1. elementary step TaBr5* → TaBr4* + Br* on the Br-precovered (6.5 per nm²) Si-terminated TaSi2(10-12) surface, 1.53 nm² surface supercell: r²SCAN+rVV10//rev-vdW-DF2 (remark: the same calculation in rev-vdW-DF2 missed its lab check on clean surfaces' barriers; only an estimate, as no saddle converged) activation barrier from the adsorbed reactant 1.55 eV, energy of the transition state relative to the gas-phase reactant 1.01 eV
2. a-Ga-Zn-O (cation ratio Ga:Zn = 2:1), Ga atom (bonded to 4 O; 3.52 Å from the defect) at an O vacancy holding one H (charge +1; as H on metal; the missing O was bonded to 2 Ga and 2 Zn; nearest metals Ga at 2.2 Å, Zn at 2.4 Å, Ga at 2.4 Å, Zn at 2.6 Å and Ga at 3.5 Å): r²SCAN (remark: such values missed their lab check; a learned potential made the glass; the sign means little, as η is near 1) quadrupole coupling C_Q of ⁷¹Ga -9.8 MHz, field-gradient asymmetry η 0.99
3. reaction Ru(CH2CHCHCH2)(PhEt)* + O* → Ru(cyclo[C(CHCH3)CHCHCHCHCH])(CH2CHCHCH2)* + OH* on Ru(0001), PhEt: ethylbenzene: harmonic transition-state theory on optB88-vdW//rev-vdW-DF2 (remark: the same calculation in rev-vdW-DF2 missed its lab check on barriers; a bond is so stretched that an adsorbate may be little more than its pieces; the barrier may be too low, as DFT didn't follow the whole path; the barrier may be far too high, as the path may not begin at the reactant's lowest pose) log10 of the forward rate constant in s⁻¹ (200 °C, per site at unit coverages) -4.8, log10 of the forward rate constant in s⁻¹ (300 °C, per site at unit coverages) -1.8, log10 of the forward rate constant in s⁻¹ (400 °C, per site at unit coverages) 0.3
4. adsorbed F atom on PtSi(011) with Si termination, lattice parameters ordered b < a < c, 1.3 atoms nm⁻² F, most stable position: rev-vdW-DF2 vibrational frequency of F in the fixed host (lowest of three modes) 113 cm⁻¹, vibrational frequency of F in the fixed host (middle of three modes) 137 cm⁻¹, vibrational frequency of F in the fixed host (highest of three modes) 634 cm⁻¹
5. hexagonal La2O3 in P-3m1, Co dopant on a La site, net spin moment: 5 μB for charge +3, 6 μB for charge +2: DD-r²SCAN (remark: the same atoms are lower as another defect; may be a broken-symmetry spin state; the spin is unsure; the host itself traps this carrier about as well) transition level above valence band (+3/+2) 1.02 eV, transition level below conduction band (+3/+2) 5.01 eV
6. Mo(CO)₅(ads) → Mo(CO)₄(ads) + CO(ads) on Mo₅Si₃(110) with Si termination: rev-vdW-DF2 (remark: this method missed its lab check; a ligand is bound by another atom than usual) activation barrier from the adsorbed reactant 0.77 eV
7. indium phosphide (InP), antisite P on the In sublattice next to a Be dopant on an In site, charge -1, Cs symmetry, local vibrational mode: the 11th highest of 13 found about its light atoms, in a phonon gap: r²SCAN (remark: its lab check passed, but had no case like this; further local modes may be missing; the cell may be too small) harmonic wavenumber 236 cm-1
8. initially clean Ge(100)-p(2×2) (asymmetric dimers) with 6.3 F/nm² added, recoil ejection of GeF from the surface, GeF with 3 Ge-Ge bonds to the surface given a translational kick straight out along the normal, its Ge starting 1.64 Å under the highest atom, in a 1.28 nm² cell at 0 K: r²SCAN+rVV10 on r²SCAN geometries (remark: the same calculation in r2SCAN missed its lab check on differences between elements' cohesive energies) frozen-atom removal energy (to take neutral GeF far away with every atom frozen) 4.90 eV